- an In vacancy near the interface of Al2O3 on In-terminated InP(001), 3.5 Å into the InP from interface 1, the upper cation-terminated (001) face of InP against Al2O3, at a site bonded to 4 P: r²SCAN (remark: one site in one model; one charge is only metastable; includes a wider rearrangement of the stack; the same calculation in HSE06 missed its lab check) Et − Ev (-1/-2), InP 1.44 eV